Relaxed structures from a DFT study of these cases:
- an O vacancy with added N near the interface of amorphous ZrO2 on amorphous SiO2
- an O vacancy near the interface of amorphous ZrO2 on amorphous SiO2

They can include metastable forms and reference structures, such as a clean host or a free molecule. Learned potentials proposed many of the starting structures, and made any amorphous part.

A periodic cell (NO149Si35Zr40, charge +1), relaxed in r2SCAN:
225
Lattice="11 0 0 0 11 0 0 0 24.5741" pbc="T T T"
O 7.035 3.641 0.139
Zr 8.051 7.343 0.087
Si 8.029 2.328 0.17
Zr 3.237 10.698 0.257
O 0.71 8.585 0.444
O 1.187 3.243 0.565
O 7.079 1.179 0.894
Zr 4.34 7.555 0.919
O 9.345 2.764 1.05
Zr 10.637 4.67 1.129
O 1.533 0.214 1.325
O 8.75 5.722 1.278
O 6.259 8.011 1.294
Zr 10.759 10.203 1.254
O 9.034 8.637 1.463
Zr 7.306 10.037 1.536
O 3.954 0.793 1.883
O 3.339 9.184 1.966
O 9.113 0.124 2.051
Zr 2.248 2.104 2.081
O 4.197 3.261 2.4
O 0.581 5.961 2.368
O 3.444 6.66 2.513
Zr 5.698 1.883 2.645
O 7.425 2.91 2.939
Zr 7.812 4.909 2.93
O 5.864 10.765 2.942
O 0.245 9.087 3.016
O 0.308 1.695 3.065
Zr 9.339 1.907 3.138
O 9.811 4.161 3.211
Zr 1.74 7.669 3.326
O 1.822 3.679 3.41
O 5.879 5.406 3.446
O 7.656 9.215 3.427
Zr 3.84 4.906 3.583
Zr 9.422 8.271 3.601
Zr 3.724 10.433 3.575
O 2.648 1.073 4.006
O 8.272 6.586 4.035
Zr 0.335 5.075 4.397
O 8.318 0.614 4.479
O 2.774 8.797 4.627
O 5.499 1.684 4.652
O 2.234 6.011 4.667
O 10.965 7.139 4.665
Zr 6.749 10.217 4.923
Zr 1.195 2.09 5.051
O 10.01 2.435 5.273
O 7.489 4.372 5.296
O 4.746 10.231 5.282
O 3.937 3.897 5.367
Zr 6.605 6.29 5.398
O 6.259 8.274 5.502
O 0.352 0.238 5.643
O 9.296 8.942 5.586
O 4.605 6.325 5.724
O 1.284 3.945 5.872
O 10.092 5.304 6.115
Zr 9.321 0.442 6.23
Zr 4.552 2.2 6.343
Zr 4.305 8.409 6.32
Zr 8.864 3.7 6.5
Zr 2.843 5.245 6.643
O 2.505 1.642 6.707
Zr 9.914 7.296 6.653
O 7.423 10.672 6.831
O 7.881 6.584 7.073
Zr 1.15 10.217 7.152
O 8.478 1.881 7.347
O 0.642 8.232 7.321
O 3.061 9.793 7.316
O 4.952 0.599 7.629
O 3.245 7.058 7.642
O 6.014 2.886 7.681
O 10.158 10.509 7.901
O 3.482 3.774 8.029
O 1.231 5.575 7.967
O 5.254 8.671 8.131
O 0.152 2.866 8.213
Zr 6.846 0.961 8.344
O 8.881 4.31 8.472
Zr 2 2.301 8.661
O 5.658 5.811 8.757
O 1.5 0.258 8.889
O 9.772 6.777 8.942
Zr 1.71 7.379 8.992
Zr 7.778 5.953 9.079
Zr 3.944 10.556 9.099
Zr 10.843 4.593 9.172
Zr 5.176 3.859 9.405
Zr 4.782 7.49 9.628
O 3.614 1.6 9.728
O 3.135 8.774 9.731
O 6.071 10.494 9.706
O 8.458 0.902 9.846
Zr 10.342 10.704 9.891
O 0.444 8.841 10.002
O 3.223 6.301 10.233
O 6.074 2.155 10.293
O 7.043 4.423 10.258
O 0.709 6.085 10.402
O 7.226 7.519 10.432
O 1.442 3.623 10.456
Zr 8.075 2.746 10.78
O 9.132 9.35 10.871
O 9.844 3.804 10.964
Zr 10.337 7.532 11.004
Zr 7.145 9.664 11.141
O 10.954 1.04 11.155
O 4.058 3.926 11.181
N 8.229 6.759 11.24
O 5.152 8.544 11.463
O 3.989 10.831 11.524
Zr 4.229 1.928 11.719
Zr 2.37 5.34 11.743
Zr 0.276 2.748 12.021
Si 4.227 9.508 12.41
O 7.288 0.024 12.481
O 0.926 7.078 12.476
O 2.359 2.02 12.577
O 8.015 2.479 12.712
Si 8.118 6.958 12.967
O 7.23 8.309 13.116
O 2.887 8.89 13.057
O 5.514 1.829 13.219
O 9.669 7.437 13.248
O 0.945 4.411 13.277
O 3.452 6.058 13.282
Si 7.047 1.351 13.38
O 5.183 9.809 13.722
O 0.252 2.021 13.937
Si 0.216 7.301 13.898
Si 1.775 1.534 14.045
O 7.707 5.809 13.998
O 1.843 10.96 14.191
Si 6.201 8.732 14.362
Si 2.13 9.418 14.397
O 9.584 4.167 14.622
Si 4.316 6.136 14.63
O 0.705 8.673 14.563
Si 0.178 4.529 14.748
O 5.433 7.353 14.671
O 5.002 4.671 14.806
O 7.462 1.016 14.895
O 0.266 6.147 14.989
O 2.739 2.224 15.118
Si 8.291 4.907 15.253
O 7.185 9.417 15.448
O 3.048 9.218 15.7
O 7.165 3.918 15.874
O 3.501 6.378 16.026
Si 7.772 10.871 15.973
O 0.68 3.891 16.139
Si 5.555 3.924 16.139
O 4.972 2.429 16.39
O 9.345 10.902 16.37
O 8.762 5.897 16.45
Si 3.422 1.99 16.565
O 3.16 0.486 17.044
O 0.408 1.396 17.083
Si 3.381 9.903 17.124
O 7.033 0.213 17.356
Si 0.963 2.911 17.402
O 4.996 4.749 17.434
Si 4.214 6.179 17.478
O 4.928 9.76 17.476
Si 10.086 0.617 17.636
O 2.571 2.902 17.603
O 5.415 7.222 17.754
Si 8.918 5.804 18.065
O 2.529 9.136 18.25
Si 6.168 10.285 18.331
O 9.21 1.752 18.41
O 8.835 4.276 18.543
O 3.117 6.501 18.624
O 10.251 6.554 18.575
O 0.253 3.373 18.784
O 7.702 6.494 18.806
O 6.965 8.973 18.839
O 10.377 10.5 18.772
Si 6.458 7.446 18.963
Si 9.698 3.091 19.185
Si 2.618 7.907 19.304
O 5.834 0.161 19.641
O 1.167 7.686 19.894
Si 10.645 7.222 19.998
Si 9.816 10.157 20.261
O 5.845 7.072 20.408
O 9.778 8.545 20.378
O 3.607 8.362 20.52
O 8.336 10.749 20.539
Si 6.902 0.438 20.826
O 9.495 2.97 20.794
O 7.076 2.029 20.986
O 10.467 6.127 21.194
O 10.815 10.855 21.339
Si 4.661 7.504 21.41
Si 8.219 2.842 21.789
O 3.869 6.216 21.977
O 7.655 4.295 22.218
O 6.254 10.86 22.183
O 5.362 8.398 22.588
O 1.027 7.477 22.693
Si 0.354 0.277 22.793
O 0.924 1.813 22.796
Si 10.671 6.529 22.76
O 2.526 4.045 22.973
O 5.117 4.15 22.998
Si 3.791 5.077 23.14
O 1.654 10.229 23.121
O 8.499 2.05 23.199
O 9.403 7.379 23.259
Si 6.092 9.691 23.254
Si 6.609 4.58 23.432
Si 1.906 2.741 23.715
Si 1.561 8.615 23.671
O 10.845 5.324 23.836
O 6.673 6.114 23.869
O 7.494 9.341 24.001
O 10.352 10.971 23.997
O 3.134 8.577 24.071
O 3.031 1.734 24.325
O 5.212 10.214 24.527
O 3.811 5.86 24.55

A periodic cell (NO149Si35Zr40, charge +2, net moment 1 μB), relaxed in r2SCAN:
225
Lattice="11 0 0 0 11 0 0 0 24.5741" pbc="T T T"
Zr 8.063 7.372 0.044
O 7.042 3.701 0.11
Si 7.991 2.367 0.188
Zr 3.275 10.793 0.192
O 0.737 8.704 0.435
O 1.235 3.274 0.536
O 7.03 1.251 0.945
Zr 4.352 7.625 0.87
O 9.327 2.802 1.044
Zr 10.659 4.667 1.124
O 6.279 7.993 1.236
Zr 10.789 10.346 1.243
O 1.598 0.299 1.255
O 8.768 5.826 1.361
O 9.037 8.73 1.377
Zr 7.266 10.079 1.474
O 3.975 0.875 1.851
O 9.069 0.156 2.009
O 3.308 9.218 1.951
Zr 2.259 2.155 2.071
O 0.658 5.955 2.301
O 4.205 3.356 2.479
O 3.484 6.694 2.472
Zr 5.697 1.953 2.68
O 0.249 9.162 2.949
O 5.824 10.794 2.934
O 0.27 1.628 2.986
O 7.417 3.023 2.965
Zr 7.893 5.003 3.026
Zr 9.311 1.934 3.102
O 9.841 4.19 3.209
Zr 1.736 7.723 3.212
O 7.577 9.191 3.33
O 1.717 3.628 3.441
Zr 9.386 8.329 3.409
Zr 3.717 10.47 3.524
O 5.965 5.484 3.572
Zr 3.951 5.043 3.651
O 2.624 1.086 3.967
O 8.338 6.659 4.204
Zr 0.399 5.09 4.347
O 8.24 0.65 4.403
O 10.964 7.193 4.478
O 2.237 6.043 4.644
O 2.742 8.811 4.588
O 5.478 1.705 4.667
Zr 6.707 10.197 4.87
Zr 1.184 2.083 5.019
O 10.038 2.405 5.218
O 9.316 9.126 5.349
O 4.696 10.24 5.269
O 3.912 3.899 5.381
O 7.602 4.428 5.455
Zr 6.605 6.277 5.544
O 6.21 8.255 5.479
O 0.341 0.227 5.645
O 4.552 6.322 5.618
O 1.286 3.954 5.9
Zr 9.272 0.412 6.119
O 10.199 5.373 6.064
Zr 4.216 8.406 6.208
Zr 9.915 7.401 6.302
Zr 4.537 2.205 6.359
Zr 9.053 3.701 6.55
Zr 2.813 5.202 6.639
O 2.482 1.638 6.686
O 7.367 10.703 6.754
O 8.082 6.804 7.056
Zr 0.976 10.163 7.173
O 8.488 1.882 7.276
O 0.543 8.11 7.282
O 2.887 9.699 7.457
O 4.956 0.583 7.62
O 3.251 7.039 7.555
O 5.991 2.905 7.67
O 9.954 10.354 7.814
O 3.477 3.73 8.02
O 5.186 8.749 8.003
O 0.107 3.024 8.191
O 1.307 5.57 8.206
Zr 6.86 1.006 8.295
O 5.825 5.788 8.268
O 8.918 4.351 8.493
Zr 1.937 2.275 8.591
O 1.073 0.408 8.758
Zr 7.789 6.028 8.941
Zr 1.821 7.46 8.926
Zr 4.077 10.405 9.05
Zr 5.166 4.005 9.334
Zr 10.874 4.623 9.333
O 9.8 6.594 9.459
Zr 5.004 7.406 9.47
O 3.438 1.363 9.645
O 6.175 10.456 9.678
O 8.493 1.071 9.787
O 3.306 8.563 9.823
O 0.528 8.954 9.828
Zr 10.232 10.834 9.797
O 7.081 7.586 9.99
O 3.775 5.885 10.065
O 6.028 2.201 10.174
O 6.976 4.606 10.277
O 1.444 3.648 10.467
Zr 7.993 2.859 10.757
O 1.182 6.471 10.782
Zr 10.475 7.704 10.935
O 9.171 9.306 10.862
O 9.851 3.704 10.983
Zr 7.126 9.435 11.077
O 10.994 0.973 11.172
O 4.1 3.716 11.154
O 4.002 10.632 11.382
O 5.265 8.367 11.474
Zr 4.242 1.731 11.566
Zr 2.675 5.124 11.608
Zr 0.29 2.684 12.049
O 9.7 6.043 12.191
Si 4.23 9.324 12.288
O 7.296 10.841 12.422
O 2.411 1.994 12.504
O 7.934 2.371 12.636
O 2.883 8.678 12.922
O 5.469 1.621 13.094
N 9.729 7.021 13.084
O 0.969 4.391 13.25
Si 7.012 1.185 13.276
O 3.502 5.898 13.253
O 7.301 8.193 13.379
O 5.093 9.733 13.638
O 0.329 1.877 13.909
Si 1.876 1.458 13.971
O 2.069 10.877 14.019
Si 8.336 7.237 14.159
Si 2.241 9.326 14.273
O 0.76 8.671 14.366
Si 6.057 8.708 14.406
O 9.615 4.111 14.525
O 7.711 5.861 14.632
Si 4.314 6.003 14.641
Si 10.784 7.466 14.594
Si 0.22 4.484 14.71
O 5.304 7.321 14.69
O 7.388 0.941 14.821
O 5.102 4.594 14.853
O 2.771 2.189 15.07
O 0.397 6.1 15.051
O 9.362 7.925 15.239
Si 8.402 4.632 15.488
O 3.068 9.094 15.626
O 6.941 9.434 15.55
O 7.195 3.699 16.03
O 3.429 6.19 16
Si 7.628 10.883 15.996
O 0.7 3.803 16.078
Si 5.569 3.825 16.216
O 9.197 10.911 16.409
O 4.913 2.357 16.46
Si 3.356 1.917 16.552
O 9.204 5.253 16.73
O 3.002 0.393 16.92
O 0.284 1.374 17.094
Si 3.303 9.827 17.066
O 6.893 0.3 17.361
Si 0.886 2.869 17.388
O 5.011 4.709 17.474
Si 4.128 6.084 17.472
O 4.821 9.801 17.522
O 2.493 2.8 17.604
Si 9.944 0.644 17.662
O 5.214 7.254 17.733
O 2.431 9.001 18.13
Si 8.936 5.686 18.259
O 7.583 6.505 18.312
Si 6.087 10.311 18.338
O 9.107 1.835 18.411
O 2.996 6.375 18.594
O 0.157 3.413 18.735
O 10.174 6.601 18.709
O 6.919 8.978 18.726
Si 6.41 7.447 18.805
O 10.237 10.534 18.8
O 8.734 4.36 19.14
Si 2.6 7.831 19.247
Si 9.671 3.066 19.32
O 5.785 0.132 19.686
O 1.188 7.698 19.951
Si 10.662 7.26 20.094
O 5.963 7.046 20.312
O 3.702 8.319 20.346
Si 9.765 10.185 20.316
O 9.804 8.58 20.479
O 8.262 10.695 20.622
Si 6.85 0.447 20.859
O 9.604 2.735 20.913
O 7.09 2.031 20.967
O 10.504 6.141 21.262
Si 4.747 7.5 21.289
O 10.79 10.931 21.329
Si 8.254 2.765 21.82
O 3.935 6.235 21.874
O 7.748 4.252 22.196
O 6.168 10.95 22.235
O 5.388 8.434 22.473
O 1.092 7.489 22.738
Si 0.375 0.358 22.762
O 0.965 1.885 22.756
Si 10.725 6.568 22.811
O 2.566 4.12 22.945
O 5.168 4.189 22.927
Si 3.853 5.131 23.068
O 1.666 10.295 23.069
O 8.435 1.979 23.243
Si 6.084 9.699 23.221
O 9.486 7.456 23.297
Si 6.666 4.598 23.36
Si 1.959 2.802 23.669
O 6.77 6.145 23.733
Si 1.581 8.696 23.658
O 10.85 5.341 23.863
O 7.499 9.36 23.94
O 10.39 0.077 23.985
O 3.161 8.673 24.032
O 3.105 1.79 24.231
O 3.891 5.948 24.461
O 5.246 10.16 24.561

A periodic cell (NO149Si35Zr40, charge +1), relaxed in r2SCAN:
225
Lattice="11 0 0 0 11 0 0 0 24.5741" pbc="T T T"
Zr 8.079 7.362 0.048
O 7.05 3.681 0.119
Si 8.021 2.355 0.189
Zr 3.276 10.739 0.219
O 0.762 8.641 0.422
O 1.246 3.265 0.525
O 7.059 1.218 0.909
Zr 4.365 7.576 0.893
O 9.346 2.793 1.056
Zr 10.666 4.657 1.117
Zr 10.789 10.269 1.22
O 1.577 0.256 1.271
O 8.777 5.76 1.285
O 6.288 7.989 1.256
O 9.051 8.684 1.395
Zr 7.287 10.056 1.486
O 3.967 0.828 1.86
O 3.333 9.193 1.94
O 9.105 0.139 1.993
Zr 2.263 2.133 2.067
O 0.611 5.965 2.322
O 4.199 3.296 2.433
O 3.458 6.659 2.472
Zr 5.698 1.91 2.66
O 7.427 2.952 2.942
Zr 7.857 4.941 2.935
O 5.839 10.765 2.914
O 0.299 1.665 3.008
O 0.25 9.114 2.954
Zr 9.331 1.91 3.113
O 9.826 4.174 3.2
Zr 1.733 7.68 3.239
O 7.618 9.197 3.346
O 1.78 3.67 3.406
O 5.916 5.409 3.475
Zr 9.399 8.288 3.465
Zr 3.709 10.447 3.534
Zr 3.87 4.957 3.625
O 2.636 1.081 3.975
O 8.286 6.607 4.068
O 8.268 0.607 4.4
Zr 0.358 5.074 4.368
O 5.48 1.677 4.642
O 2.211 6.028 4.641
O 10.938 7.16 4.559
O 2.738 8.799 4.58
Zr 6.709 10.183 4.874
Zr 1.181 2.068 5.031
O 10.028 2.392 5.217
O 4.702 10.23 5.255
O 3.905 3.874 5.37
O 7.55 4.39 5.379
Zr 6.576 6.258 5.402
O 6.192 8.241 5.423
O 9.307 9.038 5.419
O 0.348 0.203 5.637
O 4.543 6.299 5.613
O 1.272 3.941 5.868
Zr 9.287 0.378 6.13
O 10.144 5.329 6.09
Zr 4.214 8.389 6.224
Zr 4.515 2.164 6.335
Zr 9.903 7.344 6.431
Zr 8.965 3.668 6.525
O 2.471 1.637 6.684
Zr 2.805 5.205 6.652
O 7.381 10.639 6.759
O 7.961 6.709 6.985
O 8.445 1.839 7.227
Zr 1.024 10.127 7.158
O 0.56 8.105 7.319
O 2.951 9.766 7.338
O 4.962 0.559 7.591
O 5.986 2.86 7.639
O 3.194 7.05 7.554
O 9.997 10.374 7.819
O 3.448 3.717 8.013
O 5.178 8.709 8.008
O 1.267 5.523 8.114
O 0.076 2.965 8.16
Zr 6.858 0.946 8.296
O 5.658 5.729 8.372
O 8.819 4.254 8.489
Zr 1.899 2.262 8.618
O 1.182 0.329 8.784
Zr 7.672 5.973 8.896
Zr 1.77 7.366 9.037
Zr 4.031 10.434 9.037
O 9.707 6.576 9.157
Zr 5.152 3.873 9.301
Zr 10.82 4.614 9.272
Zr 4.896 7.4 9.476
O 3.499 1.425 9.634
O 8.5 1.068 9.729
O 3.214 8.654 9.741
O 6.109 10.434 9.694
Zr 10.256 10.774 9.801
O 0.478 8.9 9.899
O 7.008 7.514 10.002
O 3.412 6.096 10.098
O 6.041 2.159 10.166
O 6.934 4.558 10.263
O 1.395 3.574 10.424
O 0.867 6.234 10.644
Zr 8.023 2.851 10.686
O 9.039 9.308 10.694
Zr 10.222 7.616 10.811
O 9.824 3.795 10.98
O 10.952 1.011 11.128
O 4.048 3.765 11.099
Zr 7.047 9.391 11.11
O 5.126 8.351 11.439
O 3.916 10.659 11.413
Zr 4.211 1.754 11.585
Zr 2.528 5.097 11.604
Zr 0.214 2.698 12.052
Si 4.163 9.34 12.309
O 7.34 10.866 12.352
O 2.382 2.016 12.509
O 8.001 2.372 12.582
N 9.536 6.753 12.602
O 10.797 7.624 12.88
O 5.517 1.655 13.045
O 2.86 8.71 13.054
Si 7.062 1.199 13.217
O 0.952 4.402 13.209
O 3.426 5.916 13.195
O 7.287 8.209 13.255
O 5.155 9.748 13.56
Si 8.422 7.178 13.838
O 0.29 1.863 13.891
Si 1.843 1.478 13.977
O 2.071 10.907 14.081
Si 6.093 8.69 14.335
Si 2.326 9.385 14.446
O 9.597 4.136 14.468
O 7.689 5.898 14.476
Si 4.274 6.039 14.557
O 5.296 7.322 14.581
Si 10.918 7.594 14.553
Si 0.182 4.572 14.66
O 7.425 0.929 14.764
O 5.032 4.613 14.776
O 9.376 7.914 14.944
O 0.945 8.73 14.943
O 0.367 6.15 15.02
O 2.738 2.223 15.07
Si 8.365 4.708 15.374
O 6.933 9.426 15.509
O 3.365 9.263 15.67
O 7.166 3.756 15.921
O 3.423 6.276 15.936
Si 7.618 10.871 15.949
O 0.66 3.839 16.011
Si 5.55 3.888 16.14
O 4.892 2.432 16.443
O 9.174 10.902 16.424
Si 3.338 1.99 16.552
O 9.126 5.325 16.649
O 3.024 0.479 16.995
O 0.262 1.414 17.062
Si 3.346 9.919 17.155
O 6.836 0.324 17.281
Si 0.851 2.926 17.326
O 5.034 4.807 17.392
Si 4.156 6.182 17.389
Si 9.949 0.65 17.648
O 2.455 2.888 17.575
O 5.247 7.354 17.639
O 4.765 9.873 17.834
O 2.379 9.043 18.102
Si 8.893 5.696 18.193
O 7.566 6.54 18.323
O 9.104 1.815 18.436
Si 6.148 10.388 18.385
O 3.047 6.444 18.54
O 0.118 3.47 18.671
O 10.147 6.572 18.681
O 6.987 9.038 18.714
Si 6.41 7.524 18.754
O 10.281 10.543 18.783
O 8.678 4.351 19.053
Si 2.58 7.866 19.21
Si 9.653 3.095 19.282
O 5.926 0.237 19.72
O 1.171 7.655 19.898
Si 10.645 7.235 20.057
O 5.907 7.115 20.243
Si 9.833 10.184 20.3
O 3.631 8.348 20.365
O 9.816 8.576 20.447
O 8.365 10.747 20.673
Si 6.962 0.505 20.914
O 9.654 2.827 20.892
O 7.166 2.093 21.019
O 10.493 6.13 21.241
Si 4.72 7.537 21.262
O 10.898 10.892 21.302
Si 8.337 2.836 21.843
O 3.962 6.247 21.879
O 7.814 4.311 22.244
O 6.259 10.985 22.268
O 5.398 8.48 22.422
O 1.098 7.476 22.699
Si 0.425 0.318 22.757
O 0.999 1.851 22.761
Si 10.732 6.549 22.789
O 2.607 4.083 22.932
O 5.205 4.186 22.899
Si 3.88 5.118 23.054
O 1.715 10.258 23.088
O 8.528 2.026 23.249
Si 6.106 9.71 23.214
O 9.489 7.429 23.286
Si 6.685 4.606 23.381
Si 1.614 8.646 23.65
Si 1.986 2.779 23.674
O 10.884 5.33 23.846
O 6.737 6.15 23.776
O 7.508 9.337 23.947
O 10.414 0.011 23.952
O 3.188 8.607 24.035
O 3.109 1.761 24.268
O 3.903 5.904 24.464
O 5.25 10.164 24.54

A periodic cell (NO149Si35Zr40, charge +2, net moment 1 μB), relaxed in HSE06:
225
Lattice="11 0 0 0 11 0 0 0 24.5741" pbc="T T T"
O 7.02 3.704 0.115
Zr 8.053 7.382 0.066
Si 7.978 2.384 0.213
Zr 3.273 10.781 0.237
O 0.729 8.717 0.435
O 1.216 3.273 0.553
Zr 4.345 7.618 0.897
O 7.025 1.265 0.971
O 9.305 2.823 1.076
Zr 10.648 4.67 1.131
O 6.257 8.014 1.24
Zr 10.785 10.344 1.24
O 1.589 0.287 1.286
O 8.761 5.838 1.398
O 9.018 8.74 1.384
Zr 7.256 10.089 1.487
O 3.962 0.884 1.891
O 9.066 0.156 1.995
O 3.338 9.243 1.951
Zr 2.237 2.139 2.086
O 0.668 5.918 2.304
O 4.199 3.368 2.524
O 3.466 6.697 2.488
Zr 5.678 1.962 2.709
O 0.236 9.138 2.935
O 5.818 10.804 2.947
O 0.235 1.602 3.002
O 7.398 3.03 2.985
Zr 9.292 1.923 3.1
Zr 7.904 4.995 3.055
O 9.832 4.183 3.217
Zr 1.71 7.702 3.235
O 7.566 9.199 3.328
O 1.668 3.581 3.45
Zr 9.371 8.338 3.403
Zr 3.707 10.475 3.533
O 5.978 5.503 3.575
Zr 3.978 5.065 3.669
O 2.582 1.062 3.974
O 8.333 6.675 4.222
Zr 0.404 5.059 4.331
O 8.223 0.641 4.392
O 10.952 7.17 4.439
O 2.228 6.022 4.646
O 2.749 8.789 4.567
O 5.425 1.699 4.675
Zr 6.69 10.191 4.865
Zr 1.15 2.057 5.018
O 10.009 2.395 5.224
O 9.308 9.11 5.332
O 4.683 10.217 5.263
O 3.903 3.903 5.384
O 7.599 4.449 5.451
Zr 6.603 6.291 5.532
O 6.195 8.258 5.491
O 4.554 6.324 5.587
O 0.306 0.228 5.686
O 1.271 3.93 5.887
O 10.189 5.354 6.02
Zr 9.23 0.438 6.117
Zr 9.88 7.368 6.243
Zr 4.2 8.396 6.19
Zr 4.495 2.204 6.366
Zr 9.039 3.712 6.543
Zr 2.788 5.174 6.62
O 2.458 1.648 6.69
O 7.333 10.733 6.732
O 8.078 6.785 7.05
O 8.435 1.906 7.25
O 0.477 8.101 7.234
Zr 0.893 10.158 7.218
O 3.254 7.006 7.519
O 2.804 9.649 7.484
O 4.914 0.578 7.624
O 5.943 2.897 7.663
O 9.889 10.391 7.811
O 3.454 3.723 8.023
O 5.136 8.754 7.992
O 1.276 5.584 8.141
O 0.113 3.05 8.232
Zr 6.811 1.026 8.285
O 5.814 5.779 8.268
O 8.921 4.358 8.478
Zr 1.918 2.276 8.584
O 1 0.45 8.754
Zr 1.806 7.474 8.817
Zr 7.771 6.016 8.931
Zr 4.048 10.374 9.039
Zr 5.148 4.003 9.336
Zr 10.877 4.659 9.352
Zr 4.987 7.394 9.446
O 9.737 6.541 9.524
O 3.395 1.322 9.643
O 8.457 1.131 9.743
O 0.518 9.001 9.711
O 6.145 10.463 9.669
O 3.279 8.515 9.799
Zr 10.167 10.919 9.777
O 7.046 7.589 9.95
O 3.818 5.843 10.056
O 6.013 2.22 10.156
O 6.962 4.608 10.265
O 1.424 3.669 10.491
O 1.145 6.441 10.638
Zr 7.992 2.888 10.742
Zr 10.498 7.791 10.823
O 9.147 9.345 10.772
O 9.831 3.785 11.024
Zr 7.097 9.423 11.043
O 4.053 3.679 11.135
O 10.899 1.041 11.168
O 5.227 8.352 11.438
O 3.948 10.596 11.371
Zr 4.204 1.701 11.547
Zr 2.673 5.134 11.551
Zr 0.275 2.72 12.067
Si 4.209 9.302 12.289
O 7.336 10.836 12.356
O 2.389 1.948 12.508
O 7.906 2.374 12.602
O 9.46 6.89 12.684
N 10.711 7.366 12.944
O 5.466 1.565 13.034
O 2.89 8.693 13.034
Si 7.016 1.159 13.226
O 3.49 5.895 13.199
O 0.948 4.399 13.274
O 7.341 8.19 13.311
O 5.159 9.721 13.57
O 0.311 1.88 13.899
Si 1.847 1.437 13.981
Si 8.377 7.175 13.999
O 2.004 10.855 14.081
Si 6.098 8.686 14.352
Si 2.352 9.354 14.431
O 9.615 4.111 14.533
O 7.729 5.83 14.504
Si 4.32 6.01 14.575
O 5.347 7.293 14.587
Si 0.217 4.467 14.741
Si 10.967 7.476 14.724
O 7.406 0.897 14.766
O 5.08 4.591 14.8
O 0.982 8.651 14.921
O 9.417 7.83 15.047
O 2.75 2.155 15.081
O 0.409 6.045 15.177
Si 8.386 4.649 15.451
O 6.956 9.403 15.516
O 3.376 9.237 15.659
O 3.47 6.255 15.945
O 7.178 3.715 15.973
Si 7.618 10.861 15.966
O 0.658 3.73 16.088
Si 5.559 3.849 16.17
O 4.903 2.393 16.437
O 9.171 10.893 16.439
Si 3.358 1.938 16.561
O 9.114 5.325 16.705
O 3.056 0.429 17.002
O 0.291 1.329 17.127
Si 3.36 9.872 17.157
O 6.824 0.29 17.291
Si 0.882 2.83 17.406
O 5.024 4.752 17.416
Si 4.177 6.143 17.413
O 2.488 2.816 17.606
Si 9.949 0.604 17.686
O 5.29 7.286 17.67
O 4.781 9.8 17.825
O 2.38 8.998 18.085
Si 8.912 5.667 18.264
O 7.581 6.489 18.433
Si 6.149 10.34 18.391
O 9.122 1.782 18.463
O 3.058 6.423 18.544
O 10.161 6.557 18.726
O 7.001 9.002 18.716
O 0.164 3.377 18.751
Si 6.424 7.491 18.806
O 10.251 10.49 18.813
O 8.733 4.306 19.088
Si 2.588 7.842 19.215
Si 9.682 3.038 19.335
O 5.92 0.194 19.719
O 1.187 7.63 19.911
Si 10.663 7.225 20.099
O 5.907 7.13 20.295
Si 9.823 10.166 20.343
O 3.635 8.347 20.356
O 9.842 8.563 20.5
O 8.346 10.707 20.702
Si 6.945 0.474 20.918
O 9.641 2.775 20.94
O 7.154 2.058 21.017
O 10.506 6.134 21.29
Si 4.701 7.548 21.287
O 10.877 10.909 21.329
Si 8.305 2.805 21.863
O 3.926 6.266 21.889
O 7.787 4.285 22.232
O 6.223 10.972 22.264
O 5.354 8.484 22.464
O 1.073 7.518 22.742
Si 0.428 0.358 22.768
O 1.011 1.885 22.764
Si 10.716 6.583 22.83
O 5.188 4.221 22.9
O 2.594 4.12 22.984
Si 3.869 5.149 23.073
O 1.715 10.302 23.101
Si 6.077 9.718 23.231
O 8.472 2.015 23.282
O 9.466 7.449 23.319
Si 6.675 4.616 23.37
Si 1.974 2.808 23.702
Si 1.589 8.701 23.674
O 6.775 6.155 23.762
O 10.854 5.368 23.894
O 10.432 0.076 23.98
O 7.476 9.352 23.965
O 3.158 8.658 24.073
O 3.092 1.797 24.31
O 3.921 5.954 24.471
O 5.236 10.204 24.554
